Calculated properties

| formula | symmetry | functional | result |
|---|---|---|---|
| BaIr3Ga2 | P6/mmm | r2SCAN | magnitude of C_Q(Ir) 299 MHz; highest-frequency Ir NQR line 150 MHz |
| monoclinic CsV2Cl8 | C2/m | HSE06 | maximum absolute site-projected moment within V spheres 1.69 μ_B |